- MgCdZn2Te4 (I-4): DFT-r2SCAN formation energy -0.68 eV/atom
- W2CuYO8 (P2/c, no. 13): DFT-HSE06 calculated least direct gap 2.25 eV
- In2S3 (R-3c): r2SCAN+rVV10 lattice thermal conductivity along a at 300 K by the Boltzmann equation in r2SCAN 3.79 W/(m K), lattice thermal conductivity along b at 300 K by the Boltzmann equation in r2SCAN 3.79 W/(m K), lattice thermal conductivity along c at 300 K by the Boltzmann equation in r2SCAN 4.73 W/(m K), free path beyond which half of the heat is carried at 300 K by the Boltzmann equation in r2SCAN 68.2 nm, mean lattice thermal conductivity with one isotope of each element at 300 K by the Boltzmann equation in r2SCAN 4.11 W/(m K), share of the heat-carrying phonons' scattering that is by four-phonon collisions at 300 K by the Boltzmann equation in r2SCAN 7.6 %
- GaGeO3 (P-31m), temperature: 300, mass of: O, mass: 72.0: Boltzmann equation in r2SCAN, with O's mass set to 72 share of the lattice thermal conductivity that is tunnelling between modes at 300 K by the Boltzmann equation in r2SCAN, with one element's mass changed 2.55 %, share of the heat-carrying phonons' scattering that is by four-phonon collisions at 300 K by the Boltzmann equation in r2SCAN, with one element's mass changed 3.6 %, free path beyond which half of the heat is carried at 300 K by the Boltzmann equation in r2SCAN, with one element's mass changed 71.2 nm, lattice thermal conductivity along a at 300 K by the Boltzmann equation in r2SCAN, with one element's mass changed 18.38 W/(m K), lattice thermal conductivity along b at 300 K by the Boltzmann equation in r2SCAN, with one element's mass changed 18.38 W/(m K), lattice thermal conductivity along c at 300 K by the Boltzmann equation in r2SCAN, with one element's mass changed 11.67 W/(m K)
- ordoñezite (zinc antimonate): DFT-r2SCAN density 6.58 g/cm³, energy above competing phases -117 meV/atom, cohesive energy 4.19 eV/atom [experimental value: density 6.64 g/cm³ (ordonezite)]
- D03 Ta3W (Fm-3m): Eliashberg theory (on r2SCAN's linear response, with PBEsol's spin-orbit correction) Sommerfeld coefficient γ in r2SCAN, with any correction for spin-orbit coupling 15.63 mJ/(mol K²), superconducting temperature by anisotropic Eliashberg theory in r2SCAN, with any correction for spin-orbit coupling 3.1 K, electron-phonon coupling λ 0.64, superconducting temperature by isotropic Eliashberg theory 3.0 K, spread of the superconducting gap over the Fermi surface in r2SCAN, with any correction for spin-orbit coupling 28 %, London penetration depth without defects in r2SCAN, with any correction for spin-orbit coupling 31 nm
- ferroelectric LiTaO3 (R3c): DD-RSH-CAM with spin-orbit coupling calculated band gap 6.47 eV [experimental value: band gap 4.7 eV]
- 3R-tantalum carbosulfide: optB86b-vdW density 9.14 g/cm³, energy above competing phases -44 meV/atom, states at Fermi level 0.28 per eV per atom
- iridium oxide (Pa-3, no. 205): DFT-r2SCAN density 12.78 g/cm³, cohesive energy 5.14 eV/atom, states at Fermi level 0.48 per eV per atom [experimental value: IrO2 (tetragonal, P42/mnm): density 11.66 g/cm³, cohesive energy 4.6736 eV per atom (0 K)]
- lithium ruthenate (C2/m, no. 12), (111) facet: DFT-r2SCAN surface energy 1.32 J/m2
- orthorhombic silver indium sulfide, (011) facet: r2SCAN+rVV10 surface energy 0.57 J/m2
- Zn7MgO8 (P3m1, no. 156): DFT-r2SCAN volume 11.8 Å³/atom